Computed values

calcium molybdenum ruthenium phosphide (CaMoRuP2) in I-4m2, no. 119 by DFT (r2SCAN) => nearest neighbours (Mo–P) 2.37 Å, nearest neighbours (Ru–P) 2.37 Å, nearest neighbours (Ca–Mo) 3.20 Å